Computed values

formula, system, method, remark, barrier out of a deeper well on the path [meV per 5-atom cell]
In2Se3 monolayer (α-In2Se3 type), "at -4% biaxial strain, uniform polarization reversal at fixed lattice", r2SCAN meta-GGA, not checked against measurements; rough, 64
an α-In2Se3-type monolayer of In2S3, uniform polarization reversal at fixed lattice, r2SCAN+rVV10, not checked against measurements; rough, 49